r2SCAN+rVV10//rev-vdW-DF2 run on the reaction CH4* → CH3* + H* on Ir(211) precovered with 8.2 CH3 per nm², 1.09 nm² cell (remark: the same calculation in rev-vdW-DF2 missed its lab check on clean surfaces' barriers; the barrier may be too high, as the path starts above the reactants' lowest state) finished: activation barrier from the adsorbed reactant = 1.19 eV, reverse activation barrier from the separately adsorbed products = 0.64 eV, energy of the transition state relative to the gas-phase reactant = 1.04 eV, energy of the transition state less that on the clean surface, both relative to the gas = 1.18 eV